{"compound": "a-Al2O3 (7.2 OH/nm²)", "system": "reaction Ru(cymene)(chd) → Ru(cymene)* + chd (Ru(cymene)(chd) = (1,3-cyclohexadiene)(p-cymene)ruthenium), 1.11 nm² cell, gas at 10 Pa", "method": "transition-state theory on HSE06-D3(BJ)//r²SCAN+rVV10", "remark": "r2SCAN+rVV10 missed its lab check on sticking probabilities; a lower path may exist; crowded by its periodic images; includes a surface proton's move; one patch of a glass that a learned potential made; the products lie above the transition state; the saddle may be that of another motion; the slab has a lower form; with estimated vibrations", "log10[k(250 °C)/s⁻¹] for the adsorbed precursor state reacting": -3.1}
{"compound": "non-crystalline Si3N4 with 4.3 surface NH2 and 4.3 surface NH per square nanometer", "system": "reaction N-H* + MoCl5 → N-MoCl4* + HCl at a full inhibitor layer of pivalic acid (bound by tBuCOOH + NH2* → C5H9O2* + NH3; 3.4 per nm²), 1.16 nm² cell, gas at 10 Pa", "method": "transition-state theory on optB88-vdW//r²SCAN+rVV10", "remark": "not checked against measurements; from a constrained structure, not a true saddle; its edge-sharing tetrahedra may be unusually reactive; one patch of a glass that a learned potential made; the slab has a lower form; with estimated vibrations", "log10[k(400 °C)/s⁻¹] for the adsorbed precursor state reacting": -32.1}
{"compound": "a-SiO2 (4.1 OH/nm²)", "system": "reaction O-[C5H13O2Si]* + Hf(OtBu)4 → O-Hf(OtBu)3* + [C5H13O2Si]OtBu (Hf(OtBu)4 = tetrakis(tert-butoxo)hafnium) at a full inhibitor layer of trimethoxy(propyl)silane (bound by Si(nPr)(OMe)3 + H* → SiC5H13O2* + CH4O; 2.8 per nm²), less one molecule per cell,, 1.45 nm² cell, gas at 10 Pa", "method": "transition-state theory on HSE06-D3(BJ)//r²SCAN+rVV10", "remark": "not checked against measurements; an unconfirmed saddle; crowded by its periodic images; one patch of a glass that a learned potential made; the slab has a lower form; with estimated vibrations", "log10[k(250 °C)/s⁻¹] for the adsorbed precursor state reacting": -17.9}
{"compound": "a-HfO2 (6.7 OH/nm²)", "system": "reaction Ru(C6H6)(chd) → Ru(C6H6)* + chd (Ru(C6H6)(chd) = (benzene)(1,3-cyclohexadiene)ruthenium), 1.19 nm² cell, gas at 10 Pa", "method": "transition-state theory on HSE06-D3(BJ)//r²SCAN+rVV10", "remark": "r2SCAN+rVV10 missed its lab check on sticking probabilities; a higher saddle may lie on the way; a lower path may exist; a structure isn't fully relaxed; crowded by its periodic images; one patch of a glass that a learned potential made; the saddle covers only part of the step; the saddle may be that of another motion; with estimated vibrations", "log10[k(250 °C)/s⁻¹] for the adsorbed precursor state reacting": -15.9}
{"compound": "bare Ru(0001)", "system": "reaction [C4H11O3P]* + Ru(dmbd)(CO)3 → [C4H11O3P]Ru(dmbd)(CO)2* + CO (Ru(dmbd)(CO)3 = tricarbonyl(2,3-dimethylbutadiene)ruthenium) at a full inhibitor layer of butylphosphonic acid (bound by BuPO3H2 → PC4H10O3* + ½ H2; 5.7 per nm²), 1.57 nm² cell, gas at 10 Pa", "method": "transition-state theory on rev-vdW-DF2//r²SCAN+rVV10", "remark": "not checked against measurements; from a constrained structure, not a true saddle; the reference layer relaxed to a lower form; with estimated vibrations", "log10[k(250 °C)/s⁻¹] for the adsorbed precursor state reacting": -57.6}
{"compound": "hydroxylated monoclinic ZrO2(-111) with 4.5 bridging OH nm⁻²", "system": "reaction Ru(tmm)(CO)3 → Ru(tmm)(CO)2* + CO (Ru(tmm)(CO)3 = tricarbonyl(trimethylenemethane)ruthenium) at a full inhibitor layer of 3-hexyne (bound by hexyne + H* → C6H11*; 3.0 per nm²), less one molecule per cell,, 1.33 nm² cell, gas at 10 Pa", "method": "transition-state theory on optB88-vdW//r²SCAN+rVV10", "remark": "not checked against measurements; an unconfirmed saddle; the reference layer relaxed to a lower form; with estimated vibrations", "log10[k(250 °C)/s⁻¹] for the adsorbed precursor state reacting": -6.0}
{"compound": "a-TiO2 (4.1 OH/nm²)", "system": "reaction O-H* + MoCl5 → O-MoCl4* + HCl at a full inhibitor layer of butylphosphonic acid (bound by BuPO3H2 + OH* → PC4H10O3* + H2O; 3.4 per nm²), 1.46 nm² cell, gas at 10 Pa", "method": "transition-state theory on rev-vdW-DF2//r²SCAN+rVV10", "remark": "not checked against measurements; from a constrained structure, not a true saddle; one patch of a glass that a learned potential made; with estimated vibrations", "log10[k(400 °C)/s⁻¹] for the adsorbed precursor state reacting": -9.9}
{"compound": "bare TiN(100)", "system": "reaction HBpin → C6H12BO2* + H* (by C-H scission, with the H going to the surface's N; HBpin = pinacolborane), 1.16 nm² cell, gas at 10 Pa", "method": "transition-state theory on rev-vdW-DF2//r²SCAN+rVV10", "remark": "this method missed its lab check on sticking probabilities; with estimated vibrations", "log10[k(250 °C)/s⁻¹] for the adsorbed precursor state reacting": 1.3}
{"compound": "clean tungsten (110) surface", "system": "reaction HfCp(NMe2)3 → C11H22HfN3* + H* (by C-H scission; HfCp(NMe2)3 = (cyclopentadienyl)tris(dimethylamido)hafnium) at a full inhibitor layer of butylphosphonic acid (bound by BuPO3H2 → PC4H10O3* + ½ H2; 5.4 per nm²), less one molecule per cell,, 1.48 nm² cell, gas at 10 Pa", "method": "transition-state theory on rev-vdW-DF2//r²SCAN+rVV10", "remark": "not checked against measurements; from a constrained structure, not a true saddle; the reference layer relaxed to a lower form; with estimated vibrations", "log10[k(250 °C)/s⁻¹] for the adsorbed precursor state reacting": -50.3}
{"compound": "clean molybdenum (110) surface", "system": "reaction MoO2Cl2 → MoO2Cl* + Cl* at a full inhibitor layer of butylphosphonic acid (bound by BuPO3H2 → PC4H10O3* + ½ H2; 5.9 per nm²), 1.54 nm² cell, gas at 10 Pa", "method": "transition-state theory on optB88-vdW//r²SCAN+rVV10", "remark": "not checked against measurements; from a constrained structure, not a true saddle; its electronic state is in doubt; the adsorbed precursor is ionized, so this holds only at about one per cell; the inhibitors move aside, over an unknown barrier; with estimated vibrations", "log10[k(400 °C)/s⁻¹] for the adsorbed precursor state reacting": -33.2}
{"compound": "AlN(0001), with NH2 on three in four of the top Al atoms and NH3 on the rest, carrying the product of N-H* + Mo(NtBu)2(NMe2)2 → N-Mo(NtBu)2(NMe2)* + HNMe2", "system": "reaction Mo(NtBu)2(NMe2)* + H2 → MoH(NtBu)(NHtBu)(NMe2)*, 1.00 nm² cell, gas at 10 Pa", "method": "transition-state theory on optB88-vdW//r²SCAN+rVV10", "remark": "not checked against measurements; the polar slab has an unscreened field; the precursor's own reaction is doubtful; with estimated vibrations", "log10[k(250 °C)/s⁻¹] for the adsorbed precursor state reacting": -8.7}
{"compound": "a-Ta2O5 (4.7 OH/nm²)", "system": "reaction O-H* + Hf(MeCp)2Me(OMe) → O-Hf(MeCp)2Me* + MeOH (Hf(MeCp)2Me(OMe) = methoxo(methyl)bis(methylcyclopentadienyl)hafnium), 1.27 nm² cell, gas at 10 Pa", "method": "transition-state theory on HSE06-D3(BJ)//r²SCAN+rVV10", "remark": "r2SCAN+rVV10 missed its lab check on sticking probabilities; one patch of a glass that a learned potential made; the adsorbed molecule has a nearly broken bond; the slab has a lower form; with estimated vibrations", "log10[k(250 °C)/s⁻¹] for the adsorbed precursor state reacting": 6.9}